Simulation summary

| formula | symmetry | system | theory | remark | electron affinity [eV] |
|---|---|---|---|---|---|
| O<sub>8</sub>SrV<sub>3</sub> | C2/m | (100) facet, t<sub>film</sub> = 12.9 Å | HSE06 | - | 4.25 |
| CuOSSc | P4/nmm | (100) facet, t<sub>film</sub> = 14.4 Å | OFR2 | doubtful: the cells may differ in a second way, such as a distortion that only some of them made, so their differences needn't come from the stated change | 2.36 |
| BaMgO2 | Pnma | (010) surface, 5.2 Å film | PBEsol | - | 1.79 |
| Hg<sub>2</sub>MgTe<sub>5</sub>Zn<sub>2</sub> | Imm2 | (100) facet, t<sub>film</sub> = 8.9 Å | HSE06 | - | 3.83 |
| AsI<sub>6</sub>Li<sub>2</sub>Tl | R-3 | (11-20) facet, t<sub>film</sub> = 10.8 Å | MS0 | - | 4.18 |
| cobalt(III) chloride (CoCl<sub>3</sub>) | R-3 | 2D sheet, 3L | HSE06 | - | 4.87 |
| BiFrPb | Imm2 | (010) facet, t<sub>film</sub> = 10.8 Å | r2SCAN | - | 2.86 |
| Ga4AlN2P3 | - | (11-20) film, about 7 Å thick (on the ordered crystal's own axes) | optB88-vdW | - | 4.44 |
| CGe<sub>2</sub>Si<sub>5</sub> | Cm | (010) facet, t<sub>film</sub> = 9.2 Å | r2SCAN | - | 4.65 |
| S<sub>2</sub>SeZn<sub>3</sub> | Cmc2<sub>1</sub> | (110) facet, t<sub>film</sub> = 7.6 Å | PBEsol | - | 3.56 |
| Ca<sub>2</sub>CdSb<sub>2</sub> | Pnma | (001) facet, t<sub>film</sub> = 8.7 Å | r²SCAN+rVV10 | - | 2.68 |
| SSe<sub>3</sub>Sn<sub>3</sub> | - | 2D sheet | WC | - | 4.68 |
| HfSe<sub>4</sub>Te | - | S dopant on a Se site (S<sub>Se</sub>) (next to 2 Hf and 1 Te) in a sheet, substitution level 1/24 | r2SCAN | - | 4.58 |
| Tl2ReCl2Br4 | C2/m | (001) surface, 5.9 Å film | HSEsol | not the ground state | 4.42 |
| GaAlNAs | Pmn21 | (100) surface, 5.2 Å film | r2SCAN | - | 4.10 |
| Ag<sub>4</sub>CaP<sub>2</sub> | P4<sub>2</sub>/mnm | (001) facet, t<sub>film</sub> = 4.1 Å | PBEsol | - | 4.11 |
| CdHgSSe | P3m1 | (11-20) facet, t<sub>film</sub> = 8.5 Å | HSEsol | - | 4.29 |
| F<sub>4</sub>MnZn | P2<sub>1</sub>/c | (010) facet, t<sub>film</sub> = 4.8 Å | HSE06 | not the ground state | 3.59 |
| S<sub>3</sub>TeW<sub>2</sub> | C2/m | 2D sheet, 2L | r²SCAN-L | - | 3.34 |
| AsGa<sub>3</sub>In<sub>2</sub>Sb<sub>4</sub> | Imm2 | (010) facet, t<sub>film</sub> = 4.4 Å | r²SCAN+D4 | - | 4.18 |
| CdZn2S2Se | P63mc | (10-10) surface, 6.8 Å film | PBEsol | - | 4.01 |
| GeSSe<sub>3</sub>Zr | Cmc2<sub>1</sub> | 2D sheet, 1L | rVV10 | - | 4.25 |
| GaI<sub>5</sub>Rb<sub>4</sub> | I4 | (100) facet, t<sub>film</sub> = 22.5 Å | SG4 | - | 1.65 |
| cadmium iodide (CdI<sub>2</sub>) | R-3m | 2D sheet, 4L | HSE06+D3 | - | 3.60 |
| Ag<sub>2</sub>BaGeS<sub>4</sub> | I222 | (001) facet, t<sub>film</sub> = 11.9 Å | rSCAN | - | 3.68 |
| AsRhTi | F-43m | (110) facet, t<sub>film</sub> = 10.3 Å | r2SCAN | - | 4.04 |
| SSe<sub>3</sub>Sr<sub>4</sub> | P2/c | (110) facet, t<sub>film</sub> = 11.0 Å | HSE06 | - | 1.84 |
| BiCaCu | P-62m | (10-10) facet, t<sub>film</sub> = 6.2 Å | HSE06 | doubtful | 2.82 |
| I<sub>5</sub>K<sub>2</sub>Mn | I4mm | (100) facet, t<sub>film</sub> = 8.3 Å | r²SCAN+rVV10 | - | 5.53 |
| calcium hexafluorotitanate (CaTiF<sub>6</sub>) | C2/m | (100) facet, t<sub>film</sub> = 4.1 Å | PBEsol | - | 4.37 |
| SnZnS2 | - | In substituting for Zn in a sheet, 1 in 8 | AM05 | doubtful | 4.64 |
| C3N2H4I | C2/m | sheet, 2 layers | HSE06+D3 | - | 2.48 |